formula; system; functional; remark; result
Al2O3(0001) (α phase, clean surface); "surface Al atom (bonded to 3 O, and to Br of the adsorbate; 0.4 Å above the adsorbate-free surface's top heavy atom; one of 3 alike) beside intact adsorbed TiBr4, coverage 0.73 per nm²"; r2SCAN ΔSCF on r2SCAN+rVV10 geometries; "its lab check passed, but had no case like this; partly dissociated, with a bond stretched by over 18%"; "Al 2p3/2 binding energy shift relative to the substrate peak 0.25 eV; initial-state Al 2p3/2 chemical shift referenced to the substrate signal 0.19 eV; final-state term of ΔEB(Al 2p3/2) relative to the substrate peak 0.06 eV"
clean AlN(10-10); "surface Al atom (bonded to 3 N, and to C of the adsorbate; 0.2 Å above the adsorbate-free surface's top heavy atom) beside reacted GaEt3 (split into C4H10Ga (on Al and N) and C2H5 (on Al)), coverage 1.08 per nm²"; r2SCAN ΔSCF on r2SCAN+rVV10 geometries; "its lab check passed, but had no case like this; other products may be lower"; "Al 2p3/2 binding energy shift relative to the substrate peak -0.63 eV; initial-state Al 2p3/2 chemical shift referenced to the substrate signal -0.73 eV; final-state term of ΔEB(Al 2p3/2) relative to the substrate peak 0.10 eV"
bare monoclinic HfO2(-111); Al atom (bonded to 3 Cl, and to O of the surface) of intact adsorbed AlCl3, coverage 0.76 per nm²; r2SCAN ΔSCF on r2SCAN+rVV10 geometries; not checked against measurements; "EB(Al 2p3/2) − EB(Al 2p3/2 of Al bonded to 3 Cl in gas-phase AlCl3) -2.70 eV; initial-state part of BE(Al 2p3/2) − BE(2p3/2 of Al bonded to 3 Cl in AlCl3 gas) -1.44 eV; screening contribution to the Al 2p3/2 binding energy shift with respect to Al bound to 3 Cl atoms in gaseous AlCl3 -1.26 eV"
clean GaN(10-10); "Al atom (in C4H10AlO; bonded to O and C, and to 2 N and Ga of the surface) of reacted AlMe2(OiPr) (split into C4H10AlO (on Ga and N) and CH3 (on Ga)), coverage 1.01 per nm²"; HSE06 ΔSCF on r2SCAN+rVV10 geometries; "not checked against measurements; other products may be lower"; Al 2p3/2 CLS (ref. Al bonded to O and 2 C in gas-phase DMAI) -0.60 eV